Ca₃N₂(1 0 0) slab (C2/m, monoclinic), 12.1 Å film by PBEsol+D3(BJ) → electron affinity 0.9 eV
RuIrCo4 (Amm2), (010) surface, 7.8 Å film by r²SCAN → net moment 1.4 μB per atom